DFT results

compound & space group & method & result \\
\hline
B1 Se5 Y6 & C2/m & r2SCAN meta-GGA & plasma frequency 3.92 eV; rms Fermi velocity ⟨v_F²⟩^(1/2) 6.05 ×10⁵ m/s; figure of merit ρ$_{0λ}$ 20.2 ×10⁻¹⁶ Ω m²; plasma frequency along the direction where it is lowest 3.81 eV; largest principal plasma frequency 4.05 eV; ρλ product along the best axis 18.2 ×10⁻¹⁶ Ω m² \\
Al1 Au8 & I4/mmm & r2SCAN meta-GGA & total DOS at the Fermi energy calculated with SOC 0.30 per eV per atom \\